Computed values

Within HSE06 on r2SCAN geometries, an In atom (bonded to 6 O; 2.55 Å from the defect) at an O vacancy (charge +2; the missing O was bonded to 3 In and 1 Zn; nearest metals In at 1.8 Å, Zn at 2.2 Å, In at 2.4 Å, In at 2.6 Å and Zn at 3.3 Å) in amorphous InGaZnO4 (cooled at 270 K/ps) (remark: such values missed their lab check, which had only other elements; a learned potential made the glass; includes a lasting rearrangement of the glass) is found to have a C_Q(¹¹⁵In) of -329 MHz. An In atom (bonded to 4 O and 1 H; to 5 O without the defect; 2.17 Å from the defect) at an O vacancy holding two H (charge +2; as one H on metal and a hydroxyl; the missing O was bonded to 2 In and 1 Ga; nearest metals Ga at 1.8 Å, In at 2.2 Å, In at 2.4 Å, Ga at 3.4 Å and Zn at 3.5 Å) in amorphous 3:1:2 indium-gallium-zinc oxide was studied in HSE06 on r2SCAN geometries (remark: such values missed their lab check, which had only other elements; a learned potential made the glass), where its C_Q(¹¹⁵In) equals 144 MHz. An In atom (bonded to 6 O at 2.09 to 2.39 Å) in amorphous 2:2:1 indium-gallium-zinc oxide (quenched structure 6, no defects) was studied in r2SCAN with semicore states (remark: such values missed their lab check, which had only other elements; a learned potential made the glass), where its C_Q(¹¹⁵In) equals 244 MHz. An In atom (bonded to 5 O; to 6 O without the defect; 2.45 Å from the defect) at an O vacancy (charge 0; the missing O was bonded to 2 In, 1 Ga and 1 Zn; nearest metals Ga at 1.7 Å, In at 2.1 Å, In at 2.4 Å, Zn at 2.7 Å and Zn at 2.9 Å) in amorphous 2:1:3 indium-gallium-zinc oxide was studied in HSE06 on r2SCAN geometries (remark: such values missed their lab check, which had only other elements; a learned potential made the glass; it may ionize in a larger cell), where its C_Q(¹¹⁵In) equals -268 MHz. Within LAK on r2SCAN geometries, an In atom (with a share of the trapped electrons; neighbours O at 2.22, 2.22, 2.35 and 2.43 Å; nearest metal Zn at 2.69 Å; 1.93 Å from the defect) at an O vacancy holding one H (charge -1; as H on metal; the missing O was bonded to 1 In and 3 Zn; nearest metals In at 1.9 Å, Zn at 1.9 Å, Zn at 2.3 Å, Zn at 2.4 Å and Zn at 3.6 Å) in a-InZnO (In:Zn = 1:2) (remark: such values missed their lab check, which had only other elements; a learned potential made the glass; it may ionize in a larger cell; metals trap two of the electrons, and in HSE06 such forms are almost never as stable as charge +1) is found to have a C_Q(¹¹⁵In) of -294 MHz and an electric-field-gradient (EFG) asymmetry η of 0.74. Within HSE06 on r2SCAN geometries, an In atom (bonded to 5 O; 3.84 Å from the defect) at an O vacancy holding one H (charge +1; as H on metal; the missing O was bonded to 3 In and 1 Zn; nearest metals In at 1.9 Å, Zn at 2.0 Å, In at 2.5 Å, In at 3.1 Å and Zn at 3.5 Å) in amorphous 4:2:3 indium-gallium-zinc oxide (remark: such values missed their lab check, which had only other elements; a learned potential made the glass) is found to have a C_Q(¹¹⁵In) of 282 MHz. Within r²SCAN, an In atom (bonded to 6 O at 2.07 to 2.34 Å) (the higher in coupling of 2 such) in amorphous-phase In2O3 (quenched structure 1, no defects) (remark: such values missed their lab check, which had only other elements; a learned potential made the glass) is found to have a C_Q(¹¹⁵In) of 246 MHz and an electric-field-gradient (EFG) asymmetry η of 0.77. Within LAK on r2SCAN geometries, an In atom (bonded to 5 O; to 6 O without the defect; 2.96 Å from the defect) at interstitial H (charge -1; as a hydroxyl; nearest metals In at 2.5 Å, In at 2.5 Å, In at 2.8 Å, In at 3.0 Å and In at 3.1 Å) in a-InGaO (In:Ga = 3:1) (remark: such values missed their lab check, which had only other elements; a learned potential made the glass; it may ionize in a larger cell; metals trap two of the electrons, and in HSE06 such forms are almost never as stable as charge +1; includes a lasting rearrangement of the glass) is found to have a C_Q(¹¹⁵In) of -261 MHz.